crystal	symmetry	system	functional	remark	result
monoclinic HfO2	No. 14	Ti-for-Hf substitution neighboring an Al-for-Hf substitution, charge 0, spin 1/2, about C1 symmetry, nucleus: Ti with 7 O at 1.89 to 2.31 Å, part of the defect, 2.24 Å from the atom with the most spin	PBEsol on HSE06 geometries	a lower, rearranged state exists	net spin on the atom (in its Voronoi cell) -0.022 electrons
4H-SiC	-	Re-for-Si substitution, 4H polytype, charge +1, spin 1, on the quasi-cubic site of Si, about C3v symmetry, nucleus: Si with 4 C at 1.88 to 1.90 Å, 3.16 Å from the atom with the most spin, mean of 9 alike	HSE06	-	net spin on the atom (in its Voronoi cell) 0.023 electrons; net s spin on the atom (in its PAW sphere) 0.005 electrons; net p spin on the atom (in its PAW sphere) 0.012 electrons; net d spin on the atom (in its PAW sphere) 0.001 electrons